Relaxed structures from a DFT study of randomly placed interstitial N atoms in Mo3Si (Pm-3n); 6.2 per 100 lattice sites

They can include metastable forms, forms that only their symmetry keeps from distorting, and reference structures, such as a clean host or a free molecule. Many lattices were held, and may come from another functional. Learned potentials proposed many of the starting structures, and made any amorphous part.

A periodic cell (144 Mo, 12 N and 48 Si atoms), relaxed in PBEsol with the lattice free:
204
Lattice="0.1429 -9.8684 -9.8909 -0.0276 -9.7683 9.7911 -14.715 0.0869 0.128" pbc="T T T"
Mo -3.548 -9.854 -7.46
Mo -1.095 -9.883 -7.473
Mo -8.492 -9.856 -7.382
Mo -10.962 -9.793 -7.362
Mo -6.023 -9.782 -7.367
Mo -13.386 -9.774 -7.299
Si -12.133 -7.346 -7.314
Si -12.196 -12.203 -7.238
Mo -4.729 -12.327 -6.262
N -6.552 -7.878 -6.281
Mo -4.604 -7.403 -6.27
Mo 0.094 -12.288 -6.18
Mo -9.732 -12.24 -6.108
Mo -14.563 -7.375 -6.115
Mo -9.731 -7.351 -6.084
Mo -2.263 -8.551 -5.18
Si -9.991 -9.683 -5.068
Si 0.119 -14.726 -4.967
Mo -7.208 -13.56 -4.962
Mo -2.327 -13.508 -5.003
Mo -7.088 -11.231 -5.019
Mo -2.344 -11.069 -5.028
Si -4.787 -9.914 -4.989
Mo -7.265 -6.211 -5.011
Mo -2.175 -6.131 -5.019
Si -9.699 -14.666 -4.85
Si 0.096 -9.859 -4.94
Si -14.334 -5.113 -4.927
Mo -12.148 -13.442 -4.818
Mo -12.205 -11.005 -4.815
Mo -12.215 -8.559 -4.793
Mo -12.062 -6.158 -4.844
Mo -7.365 -8.797 -4.707
Si -4.979 -5.203 -4.626
N -8.695 -10.324 -4.129
Mo -4.777 -12.32 -3.79
Mo -9.657 -12.185 -3.693
Mo -4.739 -7.543 -3.682
Mo -14.605 -12.214 -3.616
Mo -9.729 -7.42 -3.615
Mo -14.538 -7.301 -3.608
N -2.796 -8.284 -3.255
Mo -1.318 -9.703 -2.69
Mo -3.549 -14.724 -2.562
Mo -1.091 -14.728 -2.562
Si -2.341 -12.289 -2.603
Mo -8.393 -5.002 -2.62
Si -7.259 -17.142 -2.455
Mo -8.466 -14.674 -2.488
Mo -5.995 -14.734 -2.536
Si -7.195 -12.308 -2.472
Mo -3.761 -9.971 -2.531
Si -7.246 -7.381 -2.515
Mo -10.814 -5.089 -2.492
Mo -6.024 -4.847 -2.453
Mo -3.583 -4.833 -2.458
Mo -1.073 -4.77 -2.519
Si -12.144 -17.073 -2.422
Mo -13.361 -14.685 -2.418
Mo -10.919 -14.654 -2.415
Si -12.131 -12.225 -2.351
Mo -6.137 -9.886 -2.429
Si -7.386 -2.429 -2.401
Mo -13.434 -9.801 -2.312
Mo -11.012 -9.753 -2.267
Si -12.196 -7.313 -2.327
Si -2.185 -7.019 -2.262
Mo -13.331 -4.796 -2.255
Mo -8.591 -9.766 -2.205
N -11.706 -3.472 -1.645
Mo -4.776 -17.151 -1.32
Mo 0.108 -17.169 -1.341
Mo -4.762 -12.318 -1.346
Mo -9.714 -17.114 -1.223
Mo -9.658 -12.225 -1.243
Mo -9.723 -7.368 -1.16
Mo -4.861 -7.349 -1.246
Mo -4.95 -2.395 -1.243
Mo -14.516 -12.328 -1.137
N -0.337 -10.483 -1.129
Mo -14.598 -7.187 -1.115
Mo -0.049 -2.375 -1.15
Mo -9.933 -2.282 -1.056
N -9.306 -4.218 -0.975
Mo -2.301 -15.958 -0.189
Mo -2.302 -13.493 -0.154
Mo -2.26 -10.997 -0.154
Si 0.078 -19.608 -0.102
Mo -2.339 -18.403 -0.119
Mo -7.208 -15.921 -0.105
Si -4.769 -14.724 -0.109
Mo -7.198 -13.5 -0.119
Si -4.764 -9.808 -0.075
Mo -7.173 -6.187 -0.138
Si -9.723 -19.53 0.019
Mo -7.249 -18.372 -0.022
Mo -12.184 -18.307 0.022
Mo -12.153 -15.882 0.013
Si -14.583 -14.675 0.03
Si -9.652 -14.722 -0.043
Mo -7.2 -11.007 -0.013
Mo -7.211 -8.587 0.009
Mo -2.419 -8.522 -0.007
Mo -2.429 -6.059 0.043
Si 0.006 -4.862 -0.002
Si -4.886 -4.84 -0.029
Mo -7.472 -3.64 -0.03
Mo -2.451 -3.629 -0.021
Mo -2.484 -1.193 -0.015
Si -4.926 0.028 0.045
Mo -12.104 -13.452 0.071
Mo -12.158 -8.522 0.139
Mo -12.243 -6.076 0.148
Mo -7.375 -1.197 0.078
Mo -12.107 -10.983 0.166
Si -9.708 -9.725 0.19
Mo -12.333 -1.083 0.187
Mo -12.361 -3.522 0.287
Si -14.523 -9.488 0.362
Si -10.036 -4.916 0.408
Mo -4.698 -12.241 1.02
Mo -4.715 -17.155 1.095
Mo -9.496 -12.262 1.097
Mo -14.59 -17.109 1.223
Mo -9.763 -17.127 1.225
Mo -4.808 -7.344 1.196
Mo -4.922 -2.425 1.215
Mo -14.632 -12.257 1.346
Mo 0.018 -7.266 1.252
Mo -9.645 -7.227 1.348
Mo -0.042 -2.43 1.269
Mo -9.886 -2.304 1.381
N -7.734 -6.267 1.785
N -11.229 -12.686 1.973
Mo -3.422 -14.776 2.15
Si -7.426 -17.009 2.158
Si -7.043 -12.389 2.159
Si -2.272 -17.184 2.259
Mo -1.098 -14.78 2.271
Si -2.339 -12.204 2.3
Mo -3.561 -9.767 2.348
Mo -8.478 -14.727 2.386
Mo -5.985 -14.67 2.371
Mo -5.928 -9.808 2.369
Mo -1.145 -9.777 2.448
Mo -6.15 -4.902 2.381
Mo -3.697 -4.867 2.426
Si -2.472 -2.424 2.431
Mo -13.398 -14.706 2.492
Mo -10.959 -14.688 2.47
Si -2.418 -7.31 2.45
Mo -1.255 -4.856 2.464
Si -7.34 -2.432 2.455
Mo -8.501 -9.852 2.596
Mo -13.411 -9.674 2.621
Mo -10.932 -9.63 2.6
Si -12.234 -7.235 2.567
Mo -13.569 -4.796 2.633
Mo -8.735 -4.705 2.624
Si -7.206 -7.633 2.712
Mo -11.157 -4.762 2.688
Si -12.58 -12.038 2.824
Mo -4.765 -12.214 3.438
N -8.001 -11.798 3.494
Mo -0.146 -12.358 3.731
Mo -9.951 -12.242 3.723
Mo -4.858 -7.292 3.664
Mo -0.006 -7.308 3.686
N -4.422 -14.145 3.792
Mo -9.869 -7.271 3.822
N -5.784 -10.763 4.376
Mo -7.402 -13.468 4.834
Mo -2.761 -13.386 4.805
Si -9.743 -14.673 4.881
Mo -2.482 -10.947 4.899
Si -0.014 -9.806 4.886
Mo -2.396 -8.502 4.88
Mo -2.464 -6.072 4.883
Si -4.919 -4.868 4.864
Mo -12.265 -13.444 5.028
Mo -12.288 -10.911 5.044
Si -4.723 -9.528 4.987
Mo -12.314 -8.437 5.031
Mo -7.369 -6.073 4.989
Mo -12.298 -6.01 5.04
Si -9.942 -9.672 5.081
Mo -7.457 -8.467 5.098
Mo -7.64 -10.844 5.237
N -0.885 -13.878 5.251
Mo -5.082 -12.047 6.058
Mo -4.936 -7.267 6.145
Mo -0.026 -7.317 6.111
Mo -9.898 -12.192 6.208
Mo -0.053 -12.134 6.222
Mo -9.847 -7.239 6.24
Si -2.578 -12.144 7.327
Mo -1.279 -9.736 7.338
Si -2.478 -7.3 7.312
Si -12.458 -11.869 7.374
Mo -3.733 -9.723 7.367
Mo -8.671 -9.707 7.529
Mo -6.201 -9.693 7.48
Mo -13.565 -9.572 7.481
Mo -11.123 -9.636 7.481

A periodic cell (144 Mo, 12 N and 48 Si atoms), relaxed in PBEsol with the lattice free:
204
Lattice="4.9319 -9.873 4.9491 14.7525 4.9166 0.0035 0.0225 4.86 14.6724" pbc="T T T"
Mo 9.823 2.332 1.233
Mo 14.766 2.506 1.226
Si 2.41 -2.465 2.422
Mo 8.595 -0.119 2.398
Mo 11.052 0.002 2.376
Mo 15.976 0.038 2.433
Mo 13.534 0.128 2.396
Si 7.337 2.345 2.429
Mo 13.517 4.951 2.435
Si 7.357 -2.538 2.463
Mo 3.665 -0.086 2.515
Mo 6.15 -0.084 2.494
Mo 1.209 0.007 2.47
Si 12.306 2.455 2.456
N 13.392 -1.81 2.952
Mo 9.806 -2.588 3.598
Mo 4.894 2.401 3.629
Mo 9.762 2.315 3.694
Mo 14.742 2.482 3.69
Mo 4.853 -2.608 3.766
Mo 14.991 -2.544 3.956
N 3.914 -4.516 4.233
Si 10.147 -0.341 4.731
Mo 12.499 -1.282 4.806
Mo 7.239 1.152 4.846
Mo 7.452 -6.223 4.916
Si 9.838 -4.995 4.938
Si 14.733 -5.042 4.944
Mo 12.291 -3.81 4.921
Mo 7.422 -3.749 4.929
Mo 17.337 -3.694 4.93
Mo 7.309 -1.319 4.866
Mo 2.422 -1.177 4.903
Mo 17.313 -1.204 4.855
Si 4.879 -0.078 4.891
Mo 12.38 1.234 4.88
Mo 2.454 1.251 4.893
Mo 7.442 3.658 4.882
Mo 12.281 3.686 4.929
Si 9.877 4.892 4.943
Si 14.727 4.935 4.879
Mo 7.274 -8.683 5.007
Mo 12.297 -6.227 4.951
Si 19.655 -4.956 4.953
Mo 2.317 -3.536 4.972
Si 14.851 0.014 4.958
Si 5.245 -5.08 5.156
N 9.17 0.934 5.321
Mo 9.837 -2.521 6.017
Mo 9.812 -7.471 6.126
Mo 4.902 2.327 6.148
Mo 4.983 -7.387 6.184
Mo 4.955 -2.433 6.205
Mo 14.716 2.531 6.163
Mo 9.931 2.593 6.219
Mo 14.977 -2.616 6.34
N 16.803 -3.596 6.885
Si 12.128 -2.255 7.131
Mo 8.664 0.051 7.238
Mo 11.091 -5.049 7.286
Si 7.413 -2.446 7.331
Mo 1.259 0.032 7.289
Mo 3.718 -0.039 7.339
Mo 6.187 -0.035 7.335
Mo 13.588 0.07 7.308
Si 2.451 2.383 7.335
Mo 13.515 4.937 7.323
Si 7.421 -7.417 7.401
Mo 15.859 -5.274 7.437
Mo 13.509 -5.129 7.399
Mo 3.793 -4.828 7.415
Si 2.487 -2.426 7.352
Mo 11.168 0.104 7.41
Mo 16.068 0.088 7.358
Si 7.317 2.443 7.355
Si 12.333 2.493 7.399
Mo 8.591 4.855 7.366
Mo 11.069 4.945 7.396
Mo 6.247 -4.923 7.458
Mo 8.679 -4.923 7.456
Si 17.409 -2.123 7.531
N 13.415 -3.138 7.861
Mo 9.908 -2.295 8.385
Mo 14.753 7.434 8.537
Mo 4.998 -7.415 8.615
Mo 5.036 -2.482 8.604
Mo 4.901 2.363 8.623
Mo 9.787 2.482 8.561
Mo 14.824 2.594 8.613
Mo 14.902 -2.24 8.877
N 9.275 -3.986 9.338
Si 14.55 0.334 9.647
Si 14.516 5.202 9.644
Mo 2.615 -1.255 9.726
Mo 7.372 -1.219 9.745
Si 9.781 -0.036 9.732
Mo 2.471 1.198 9.717
Mo 12.451 -3.678 9.762
Mo 12.344 -1.149 9.815
Si 4.944 -0.045 9.79
Mo 7.35 1.215 9.766
Mo 17.336 1.233 9.805
Mo 2.441 3.638 9.772
Mo 7.296 3.671 9.79
Mo 12.232 3.74 9.772
Si 4.866 4.834 9.838
Si 9.788 4.906 9.799
Mo 12.218 6.172 9.825
Mo 7.37 -6.223 9.875
Si 5.003 -4.928 9.855
Mo 7.366 -3.699 9.934
Mo 17.252 -3.73 9.908
Mo 17.433 -1.215 9.872
Mo 12.182 1.283 9.921
Si 10.103 -5.327 9.985
N 15.444 3.894 10.242
N 15.502 -0.916 10.398
Mo 10.06 -2.452 10.835
Mo 9.642 2.477 10.897
Mo 4.901 -2.512 11.041
Mo 14.662 7.376 10.999
Mo 4.952 -7.412 11.056
Mo 4.895 2.384 11.054
Mo 14.728 2.299 11.234
Mo 14.764 -2.649 11.271
N 8.48 -3.262 11.798
N 11.252 1.686 11.837
Si 2.146 2.645 12.085
Mo 3.629 -0.196 12.217
Mo 8.609 -0.062 12.225
Mo 6.145 -0.035 12.228
Si 7.375 2.372 12.241
Mo 8.601 4.85 12.224
Mo 15.917 4.751 12.161
Mo 6.191 4.852 12.197
Mo 6.128 -5.019 12.322
Mo 11.084 -5.034 12.321
Si 12.275 -2.61 12.26
Si 17.269 -2.533 12.345
Mo 11.092 -0.246 12.314
Mo 15.967 -0.11 12.287
Mo 18.452 -0.053 12.318
Si 17.213 2.31 12.298
Mo 11.032 4.922 12.256
Mo 3.731 4.957 12.307
Mo 13.478 4.955 12.281
Si 12.275 7.373 12.25
Mo 8.58 -5.177 12.376
Si 7.124 -2.343 12.365
Mo 13.508 -0.179 12.396
Si 12.563 2.621 12.417
N 3.466 1.742 12.655
Mo 9.787 -2.67 13.421
Mo 9.875 2.344 13.418
Mo 4.865 -2.541 13.506
Mo 9.843 7.302 13.473
Mo 14.737 7.341 13.458
Mo 14.72 -2.535 13.623
Mo 14.804 2.333 13.646
Mo 5.109 2.39 13.607
N 4.3 5.857 14.231
Mo 2.535 1.169 14.611
Si 9.874 4.806 14.643
Mo 12.272 -3.773 14.739
Mo 7.399 -1.321 14.703
Mo 12.285 -1.346 14.734
Mo 17.197 -1.26 14.739
Si 4.984 -0.133 14.676
Si 9.854 -0.127 14.683
Mo 7.427 1.143 14.679
Mo 12.355 1.112 14.736
Mo 7.491 3.606 14.672
Mo 12.299 3.628 14.691
Mo 17.182 3.615 14.661
Si 14.787 4.892 14.661
Mo 7.445 6.068 14.675
Mo 12.313 6.102 14.678
Mo 12.311 8.53 14.673
Si 4.916 -4.966 14.753
Mo 7.343 -3.786 14.777
Si 14.779 -0.073 14.779
Mo 17.211 1.166 14.76
Mo 2.41 3.63 14.754
Si 5.151 4.537 14.892
Mo 9.843 -2.543 15.843
Mo 9.821 2.349 15.834
Mo 4.91 -2.543 15.937
Mo 14.755 -2.541 16.005
Mo 4.962 2.278 16.015
Mo 14.76 2.437 16.045
Mo 3.706 -0.141 16.977
Si 12.066 2.189 16.997
Si 7.38 -2.517 17.137
Mo 6.206 -0.126 17.101
Mo 8.642 -0.1 17.116
Mo 11.11 -0.122 17.14
Si 17.23 2.383 17.137
Mo 6.172 -4.93 17.198
Si 12.335 -2.566 17.174
Mo 13.567 -0.131 17.173
Mo 16.022 -0.081 17.228
Mo 18.471 -0.077 17.17
Mo 9.924 -2.388 18.221
Mo 4.971 -2.586 18.375

A periodic cell (144 Mo, 12 N and 48 Si atoms), relaxed in PBEsol with the lattice free:
204
Lattice="-0.038 -9.8529 -9.8403 -0.0823 -9.7853 9.7718 -14.8094 -5 0.016" pbc="T T T"
Mo -9.916 -12.402 -8.584
Mo -5.052 -12.351 -8.544
Mo -13.563 -14.836 -7.371
Mo -11.145 -14.819 -7.371
Mo -8.72 -14.787 -7.383
Si -12.345 -12.388 -7.361
Si -7.466 -12.33 -7.383
Mo -6.216 -9.814 -7.254
Mo -3.743 -9.845 -7.326
Mo -1.214 -9.832 -7.33
Si -2.788 -12.2 -7.1
Mo -14.77 -12.418 -6.161
Mo -14.753 -17.202 -6.126
Mo -9.938 -12.353 -6.14
Mo -5.102 -12.349 -6.074
Si -4.783 -15.069 -5.163
Mo -7.569 -16.08 -4.957
Mo -7.595 -13.638 -4.981
Mo -2.437 -6.187 -4.994
Si -14.795 -19.671 -4.941
Mo -12.388 -18.469 -4.909
Mo -12.364 -16.027 -4.921
Si -14.803 -14.809 -4.912
Si -9.964 -14.816 -4.922
Mo -12.354 -13.588 -4.917
Mo -2.417 -13.457 -4.921
Mo -12.335 -11.141 -4.909
Si -14.74 -9.964 -4.936
Si -9.891 -9.903 -4.871
Mo -2.429 -8.632 -4.941
Mo -7.485 -11.178 -4.845
Mo -2.478 -11.033 -4.835
Si -4.911 -9.92 -4.839
Mo -7.417 -8.824 -4.717
N -5.65 -13.761 -4.494
Mo -9.957 -17.255 -3.695
Mo -5.175 -17.323 -3.709
Mo -14.819 -17.246 -3.707
Mo -14.69 -12.366 -3.724
Mo -9.924 -12.352 -3.694
Mo -9.838 -7.469 -3.661
N -3.218 -16.78 -3.582
Mo -4.871 -7.43 -3.644
Mo -4.918 -12.173 -3.502
Si -2.123 -7.2 -2.755
Mo -8.758 -19.764 -2.606
Mo -3.666 -14.934 -2.578
Mo -6.2 -14.726 -2.584
Mo -1.311 -4.812 -2.556
Mo -13.616 -19.699 -2.474
Mo -11.215 -19.747 -2.529
Si -12.36 -17.256 -2.469
Si -7.498 -17.206 -2.524
Mo -13.585 -14.813 -2.483
Mo -11.149 -14.804 -2.469
Mo -8.7 -14.795 -2.496
Mo -1.202 -14.692 -2.522
Si -12.355 -12.34 -2.459
Si -2.486 -12.3 -2.479
Mo -13.601 -9.889 -2.481
Mo -11.141 -9.891 -2.465
Mo -1.202 -9.858 -2.478
Si -7.443 -7.42 -2.478
Mo -3.885 -4.936 -2.526
Si -7.472 -12.305 -2.413
Mo -8.698 -9.91 -2.4
Mo -6.208 -9.88 -2.414
Mo -3.672 -9.792 -2.391
Si -12.296 -7.438 -2.449
Mo -6.253 -4.968 -2.443
Si -2.345 -17.383 -2.225
N -3.407 -7.775 -1.792
Mo -14.801 -17.238 -1.3
Mo -9.943 -12.348 -1.251
Mo -14.829 -22.194 -1.243
Mo -9.898 -17.331 -1.248
Mo -5.048 -17.318 -1.24
Mo -14.822 -12.357 -1.224
Mo -14.717 -7.427 -1.22
Mo -9.881 -7.43 -1.226
Mo -4.923 -12.284 -1.144
Mo -5.239 -7.378 -1.134
N -8.947 -19.245 -0.678
Si -5.149 -15.001 -0.267
Mo -2.625 -6.247 -0.255
Mo -2.357 -13.594 -0.196
Mo -2.596 -3.903 -0.162
Mo -12.485 -20.98 -0.055
Mo -7.584 -20.881 -0.058
Si -14.823 -19.775 -0.063
Mo -2.442 -16.034 -0.075
Mo -7.485 -15.906 -0.098
Mo -12.395 -13.581 -0.067
Mo -12.401 -11.092 -0.058
Mo -2.493 -11.093 -0.061
Si -14.819 -9.915 -0.102
Mo -12.417 -23.413 -0.05
Si -5.068 -19.74 0.023
Mo -12.42 -18.493 -0.031
Mo -2.579 -18.508 0.044
Mo -7.304 -18.314 -0.021
Mo -12.415 -16.026 -0.028
Si -9.96 -14.824 -0.045
Mo -7.531 -13.489 -0.043
Mo -7.507 -11.062 0.021
Si -9.954 -9.863 -0.027
Si -5.064 -9.895 0.028
Si -0.061 -9.792 0.006
Mo -2.579 -8.722 0.004
Mo -12.348 -8.641 -0.023
Mo -7.522 -8.626 -0.002
Mo -12.266 -6.187 -0.01
Mo -7.52 -6.156 0.016
Si -14.764 -4.996 0.026
Si -9.883 -4.953 0.006
Si -5.045 -4.928 0.001
Mo -7.461 -3.702 0.012
Mo -2.432 -1.292 0.12
Si -10.264 -19.885 0.181
N -4.251 -13.711 0.436
Mo -14.828 -17.325 1.086
Mo -9.927 -12.322 1.146
Mo -14.853 -22.277 1.163
Mo -10.036 -17.21 1.225
Mo -4.916 -17.187 1.188
Mo -9.909 -7.364 1.205
Mo -5.124 -7.406 1.219
Mo -14.626 -7.319 1.216
Mo -0.185 -7.286 1.203
Mo -5.159 -12.162 1.382
N -1.768 -2.835 1.381
Si -7.735 -17.033 2.126
Si -12.716 -12.674 2.225
Mo -1.199 -15.001 2.302
Mo -3.878 -14.732 2.339
Si -2.714 -11.889 2.289
Si -2.84 -7.635 2.302
Mo -1.143 -4.534 2.315
Mo -13.627 -19.775 2.381
Si -12.425 -17.317 2.402
Si -2.533 -17.232 2.395
Mo -11.212 -14.817 2.399
Mo -8.768 -14.722 2.413
Mo -6.294 -14.706 2.409
Si -7.57 -12.297 2.449
Mo -8.693 -9.821 2.429
Mo -1.377 -9.79 2.422
Mo -11.034 -9.717 2.403
Si -7.513 -7.374 2.446
Mo -6.232 -4.975 2.408
Mo -3.744 -5.047 2.377
Mo -8.767 -19.754 2.49
Mo -11.197 -19.7 2.481
Mo -13.704 -14.969 2.504
Mo -13.552 -9.86 2.471
Mo -6.335 -9.801 2.479
Mo -3.94 -9.82 2.497
Si -12.323 -7.421 2.466
N -1.754 -6.381 2.714
N -2.235 -13.402 2.881
N -11.943 -11.393 3.042
N -6.827 -17.642 3.421
Mo -0.363 -12.507 3.468
Mo -10.018 -12.281 3.616
Mo -9.979 -17.223 3.679
Mo -4.893 -17.176 3.68
Mo -5.105 -7.466 3.68
Mo -9.922 -7.39 3.671
Mo -0.083 -7.392 3.734
Mo -5.127 -12.257 3.751
N -14.204 -15.94 4.376
Mo -2.285 -5.994 4.703
Mo -7.444 -16.028 4.833
Si -5.07 -14.762 4.825
Mo -2.727 -13.598 4.799
Mo -12.414 -18.481 4.853
Mo -12.239 -15.971 4.892
Si -9.891 -14.766 4.853
Mo -12.356 -13.576 4.946
Mo -7.519 -13.575 4.874
Mo -7.522 -11.118 4.859
Si -9.935 -9.833 4.9
Mo -7.542 -8.677 4.886
Mo -12.415 -11.097 4.98
Mo -2.625 -11.053 5.002
Si -5.066 -9.88 4.955
Si -0.284 -9.583 5.02
Mo -2.664 -8.601 4.974
Mo -14.684 -17.158 6.049
Mo -9.951 -12.326 6.079
Mo -14.769 -12.293 6.157
Mo -5.109 -12.311 6.159
N -1.796 -12.668 6.346
Mo -11.16 -14.778 7.326
Mo -8.754 -14.782 7.317
Si -7.542 -12.318 7.316
Mo -6.27 -9.855 7.338
Mo -13.598 -14.76 7.367
Si -12.369 -12.334 7.356
Mo -3.815 -9.847 7.434
Mo -1.269 -9.807 7.41
Si -2.83 -12.151 7.623
Mo -9.977 -12.354 8.539
Mo -5.162 -12.292 8.612
